Simulation summary

[PBEsol] MoPt2 (010) surface (No. 71), 3.9 Å film: electron work function = 5.63 eV
[AM05] Si2TiZr (100) surface (No. 31), 5.6 Å film (remark: doubtful: it includes the strain energy of another functional's geometry): surface energy σ = 2.11 J m-2